Calculated properties

At the DFT (PBEsol) level, PdIn2 in Fm-3m, cubic (remark: without LO-TO splitting) shows a highest zone-center phonon frequency of 154 cm-1.

At the HISS level, BeCu2SnTe4 in I-4, tetragonal (uniaxial strain ε = -2.4% along [100]) shows a computed smallest direct gap of 1.427 eV, an energy relative to the unstrained cell of 2.483 meV/atom and a uniaxial stress, positive in tension of -1.205 GPa.